{"compound": "kieserite-type MgSeO4·H2O", "system": "valence-band holes", "method": "r2SCAN with spin–orbit coupling", "Seebeck coefficient at 600 K (doping 1e+18 per cm³) [μV/K]": 776, "Seebeck coefficient at 600 K (doping 1e+19 per cm³) [μV/K]": 578, "Seebeck coefficient at 600 K (doping 1e+20 per cm³) [μV/K]": 381, "Seebeck coefficient at 600 K (doping 1e+21 per cm³) [μV/K]": 197}